Simulation summary

Within rMS-RPBEl, ZrNiSi(001) surface in I4/mmm, #139 (6.5 Å film) is found to have a density of states within about 0.2 eV of the Fermi level of 1.374 states/eV per atom.
Zn2SnAs3(010) surface in Cc, #9 (6.1 Å film) was studied in DFT (PBEsol), where its density of states within about 0.2 eV of the Fermi level equals 0.786 states/eV per atom.
PtCu4Ga(11-20) surface in P-3m1, #164 (6.2 Å film) was studied in DFT (PBEsol), where its density of states within about 0.2 eV of the Fermi level equals 0.376 states/eV per atom.
Pd2Ag7(10-10) surface in P-31m, #162 (17.0 Å film) was studied in GAM, where its density of states within about 0.2 eV of the Fermi level equals 0.304 states/eV per atom.
Within r2SCAN meta-GGA, Nb3IrPt2(110) surface in P4/mmm, #123 (4.0 Å film) is found to have a density of states within about 0.2 eV of the Fermi level of 1.040 states/eV per atom.
ZrTa2Nb3 in P4/mmm, #123 was studied in TM, where its density of states within about 0.2 eV of the Fermi level equals 1.542 states/eV per atom.
A (010) film of TaW2Mo (about 11 Å thick (on the ordered crystal's own axes)) was studied in MS-PBEl, where its density of states within about 0.2 eV of the Fermi level equals 0.617 states/eV per atom.
Fe2CoPd3(110) surface in P4/mmm, #123 (5.6 Å film) was studied in r2SCAN meta-GGA, where its density of states within about 0.2 eV of the Fermi level equals 0.749 states/eV per atom and its largest spin moment on one atom equals 3.436 μB.
Within vdW-DF3-opt1, Ba4PdCuZn2 in P-6m2, #187 is found to have a density of states within about 0.2 eV of the Fermi level of 0.832 states/eV per atom.
Within vdW-DF3-opt1, Hf2NbCN2(100) surface in I4mm, #107 (9.5 Å film) is found to have a density of states within about 0.2 eV of the Fermi level of 0.453 states/eV per atom.
MgNi2P2 in I4/mmm, #139 was studied in DFT (PBEsol), where its density of states within about 0.2 eV of the Fermi level equals 0.414 states/eV per atom, its shear modulus (Hill average) equals 44.27 GPa, its Young's modulus (Hill average) equals 120.7 GPa, its elastic constant C11 equals 226.8 GPa, its elastic constant C12 equals 77.14 GPa and its elastic constant C13 equals 116.6 GPa.
Within r2SCAN+D3(BJ)-ATM, V2Al3(001) surface in P4_132, #213 (11.6 Å film) is found to have a density of states within about 0.2 eV of the Fermi level of 0.691 states/eV per atom.